Formula; Symmetry; Theory; Result
CuRb3Br5; I422; r2SCAN+U+rVV10; "average QTAIM charge of Rb 0.85 e; average QTAIM charge of Cu 0.79 e; average QTAIM charge of Br -0.67 e"
Co2Sr2Ge2C; C2/m; DFT-r2SCAN; "average QTAIM charge of Sr 1.38 e; average QTAIM charge of Co -0.11 e; average QTAIM charge of Ge -0.72 e; average QTAIM charge of C -1.09 e"
TiCrSb; Pnma; DFT-r2SCAN; "average QTAIM charge of Ti 1.17 e; average QTAIM charge of Cr 0.37 e; average QTAIM charge of Sb -1.54 e"
Sr2IrPt3Si4; P-4m2; DFT-r2SCAN; "average QTAIM charge of Sr 1.39 e; average QTAIM charge of Ir -1.17 e; average QTAIM charge of Pt -1.63 e; average QTAIM charge of Si 0.82 e"
ThSrN2; R-3m; DFT-r2SCAN; "average QTAIM charge of Sr 1.44 e; average QTAIM charge of Th 2.34 e; average QTAIM charge of N -1.89 e"
PdK2As2; Cmcm; r2SCAN+rVV10; "average QTAIM charge of K 0.77 e; average QTAIM charge of Pd -0.31 e; average QTAIM charge of As -0.62 e"
ordered SiTe0.5Se1.5; Cm; r2SCAN+rVV10; "average QTAIM charge of Si 1.90 e; average QTAIM charge of Te -0.45 e; average QTAIM charge of Se -1.12 e"
Cs2PbPdCl6; Fm-3m; r2SCAN+rVV10; "average QTAIM charge of Cs 0.88 e; average QTAIM charge of Pb 1.32 e; average QTAIM charge of Pd 0.85 e; average QTAIM charge of Cl -0.66 e"
Au2Ni6NS; R-3m; DFT-r2SCAN; "average QTAIM charge of Ni 0.46 e; average QTAIM charge of Au -0.42 e; average QTAIM charge of N -1.21 e; average QTAIM charge of S -0.72 e"
KMoO8P2; P2_1/c; r2SCAN+U; "average QTAIM charge of K 0.91 e; average QTAIM charge of Mo 2.73 e; average QTAIM charge of P 3.89 e; average QTAIM charge of O -1.43 e"
Rb2W3O9(TeO3); P31c; DFT-r2SCAN; "average QTAIM charge of Rb 0.92 e; average QTAIM charge of W 3.13 e; average QTAIM charge of Te 2.42 e; average QTAIM charge of O -1.14 e"
ZnAg2Sr6; Fmmm; DFT-r2SCAN; "average QTAIM charge of Sr 0.92 e; average QTAIM charge of Ag -1.83 e; average QTAIM charge of Zn -1.86 e"
Pt5Pd; Cmmm; DFT-r2SCAN; "average QTAIM charge of Pd 0.15 e; average QTAIM charge of Pt -0.03 e"
K2PaF7; C2/c; DFT-r2SCAN; "average QTAIM charge of K 0.91 e; average QTAIM charge of Pa 3.31 e; average QTAIM charge of F -0.73 e"
Ga4Rh2RuLa; R-3m; DFT-r2SCAN; "average QTAIM charge of La 1.49 e; average QTAIM charge of Ru -0.57 e; average QTAIM charge of Rh -0.92 e; average QTAIM charge of Ga 0.23 e"
AuSi; Cmcm; DFT-r2SCAN; "average QTAIM charge of Au -0.71 e; average QTAIM charge of Si 0.71 e"
Ni2MgSbO6; R3; r2SCAN+U; "average QTAIM charge of Mg 1.77 e; average QTAIM charge of Ni 1.39 e; average QTAIM charge of Sb 3.03 e; average QTAIM charge of O -1.26 e"
Bi4Rh5Sr2; Fmmm; DFT-r2SCAN; "average QTAIM charge of Sr 1.44 e; average QTAIM charge of Rh -0.64 e; average QTAIM charge of Bi 0.08 e"
In9Pd13; C2/m; DFT-r2SCAN; "average QTAIM charge of Pd -0.47 e; average QTAIM charge of In 0.68 e"
V5NbSb2; P-4m2; DFT-r2SCAN; "average QTAIM charge of Nb 0.26 e; average QTAIM charge of V 0.47 e; average QTAIM charge of Sb -1.30 e"
Zn8Au6Cu; R-3; DFT-r2SCAN; "average QTAIM charge of Cu 0.30 e; average QTAIM charge of Au -0.78 e; average QTAIM charge of Zn 0.55 e"
CdPt(PO4)2; C2/m; DFT-r2SCAN; "average QTAIM charge of Cd 1.48 e; average QTAIM charge of Pt 1.81 e; average QTAIM charge of P 3.86 e; average QTAIM charge of O -1.38 e"
SbCl3F6; Cmce; r2SCAN+rVV10; "average QTAIM charge of Sb 3.40 e; average QTAIM charge of Cl 0.29 e; average QTAIM charge of F -0.71 e"
PdSc2La; P4/mmm; DFT-r2SCAN; "average QTAIM charge of La -0.21 e; average QTAIM charge of Sc 1.14 e; average QTAIM charge of Pd -2.07 e"